Computed values

We ran hybrid DFT (HSE06) on a (010) slab of V-Mo compound VMo4 [C2/m, No. 12] (slab thickness = 8.7 Å) and found that its average DOS within approximately ±0.2 eV of the Fermi level is 0.596 states/eV per atom.